formula  space group  system  method  half-trace of the in-plane stress tensor (compression negative) [GPa]
FeGe2  Fmmm  +2% biaxial strain in the (110) plane, other dimensions held  PBEsol  6.605